Calculated properties

According to r2SCAN, the complex formed by La substituting for Hf and W substituting for Hf (La(Hf)–W(Hf)) in HZO (space group Pc) (atomically ordered alloy, global-minimum geometry for each charge state q) (remark: not checked against measurements) has an ε(+/0) − Ev of 2.63 eV, a pressure dependence of the (+1/0) level above EV, d(ET − EV)/dP of 3 meV/GPa and a ∂(E_CBM − ε(+1/0))/∂P of 10 meV/GPa.
At the DD-r2SCAN level, the complex formed by Al substituting for Si and H at an interstitial site (Al(Si)–H(i)) in beta-silicon nitride (space group P63/m) (μ_tot(q = 0) = 0 μB, μ_tot(q = -1) = 1 μB, q = 0 in a metastable atomic configuration) (remark: one charge is never the lowest (negative U)) shows an ε(0/-) − Ev of 5.02 eV and an Ec − ε(0/-) of 1.93 eV.
According to HSE06 + a hydrogenic model with r2SCAN's band mass, K at an interstitial site (K(i)) in indium antimonide (remark: an unsure finite-size correction; a lower state may be missing; spin-orbit coupling matters here, and is left out; this method missed its lab check) has an ε(+/0) − Ev of 0.36 eV and an Ec − ε(+/0) of 0.00 eV.
At the r2SCAN with HSE06 band edges level, interstitial Co in PbZrO3 (space group Pbam) (remark: a lower state may be missing; less sure for a partly filled d or f shell; a charge may not be stable; the host's gap is unsure) shows an ε(4+/3+) − Ev of 0.53 eV, an Ec − ε(4+/3+) of 3.33 eV, an ε(+/0) − Ev of 3.02 eV, an Ec − ε(+/0) of 0.83 eV, an ε(0/-) − Ev of 3.21 eV and an Ec − ε(0/-) of 0.64 eV.
According to DD-r2SCAN, the complex formed by substitutional Be and substitutional Ge (Be(C)–Ge(C)) in diamond (carbon) (ground-state configuration in each charge state) has an ε(0/-) − Ev of 3.75 eV, a pressure dependence of the (0/-1) level above EV, d(ET − EV)/dP of 14 meV/GPa and a ∂(E_CBM − ε(0/-1))/∂P of -8 meV/GPa.
According to HSE06 + a hydrogenic model with r2SCAN's band mass, C substituting for As (C(As)) in Al8SbAs7 (space group F-43m) (ordered-alloy host, Wyckoff position 24g, coordinated by 4 Al atoms (mean bond length 2.47 Å)) (remark: not checked against measurements) has an ε(0/-) − Ev of 0.08 eV and an Ec − ε(0/-) of 1.59 eV.
According to HSE06, Fe substituting for Al (Fe(Al)) in YAG garnet (Wyckoff position 24d, coordinated by 4 O at an average distance of 1.77 Å) (remark: less sure for a partly filled d or f shell; the host's gap may be too narrow; this method missed its lab check) has an ε(2+/+) − Ev of 0.41 eV, an Ec − ε(2+/+) of 5.87 eV, an ε(+/0) − Ev of 0.97 eV, an Ec − ε(+/0) of 5.32 eV, an ε(0/-) − Ev of 4.18 eV and an Ec − ε(0/-) of 2.11 eV.
According to G0W0 from r2SCAN + r2SCAN relaxation energies, P substituting for N (P(N)) in Al7BN8 (space group Cm) (ordered alloy structure, 2a position with a local environment of 1 B and 3 Al, site–neighbour distances averaging 1.83 Å) (remark: the host's gap may be too narrow; not converged with the cell's size; not checked against measurements) has an ε(2+/0) − Ev of 1.51 eV.
According to HSE06, Mo substituting for Zr (Mo(Zr)) in monoclinic zirconia (space group P21/c) (ground-state configuration in each charge state) (remark: not checked against measurements) has an ε(+/0) − Ev of 2.69 eV, a pressure dependence of the (+1/0) level above EV, d(ET − EV)/dP of 7 meV/GPa and a ∂(E_CBM − ε(+1/0))/∂P of -11 meV/GPa.
According to HSE06, Pt at an interstitial site (Pt(i)) in Al4Sb3As (space group P-43m) (chemically ordered alloy) (remark: a lower state may be missing; spin-orbit coupling matters here, and is left out; less sure for a partly filled d or f shell; a charge may not be stable; this method missed its lab check) has an ε(+/0) − Ev of 0.09 eV and an Ec − ε(+/0) of 1.33 eV.
At the HSE06 level, Ge substituting for Al (Ge(Al)) in InAl3As4 (space group P-43m) (chemically ordered alloy) (remark: this method missed its lab check) shows an ε(+/0) − Ev of 1.69 eV, an Ec − ε(+/0) of 0.46 eV, an ε(0/-) − Ev of 2.00 eV and an Ec − ε(0/-) of 0.15 eV.
At the HSE06 level, Ti substituting for Si (Ti(Si)) in sinoite (disilicon dinitride oxide) (M_tot = 1 μ_B at q = -1, M_tot = 2 μ_B at q = -2) (remark: one charge is never the lowest (negative U)) shows an ε(-/2-) − Ev of 6.48 eV and an Ec − ε(-/2-) of 0.12 eV.
According to r2SCAN with HSE06 band edges, Sc substituting for Nb (Sc(Nb)) in B-niobium pentoxide (space group C2/c) (remark: less sure for a partly filled d or f shell; the host's gap is unsure) has an ε(0/2-) − Ev of 1.28 eV.
At the HSE06 level, a N-on-B antisite (N(B)) in hexagonal boron nitride (M_tot = 1 μ_B at q = +1, M_tot = 0 μ_B at q = 0) shows an ε(+/0) − Ev of 1.99 eV and an Ec − ε(+/0) of 3.56 eV.
At the HSE06 level, Sb substituting for Ge (Sb(Ge)) in Ge4SeS3 (space group P-1) (ordered-alloy cell, site 2i, S coordination number 3, mean interatomic distance to these S atoms 2.44 Å) (remark: this method missed its lab check) shows an ε(+/-) − Ev of 1.21 eV and an Ec − ε(+/-) of 0.42 eV.
According to r2SCAN, Hg substituting for Ti (Hg(Ti)) in rutile titanium dioxide (space group P42/mnm) (μ_tot(q = 0) = 0 μB, μ_tot(q = -1) = 1 μB, q = 0 in a metastable atomic configuration) (remark: one charge is never the lowest (negative U); depends on the cell's size; this method missed its lab check) has an ε(0/-) − Ev of 0.26 eV and an Ec − ε(0/-) of 1.96 eV.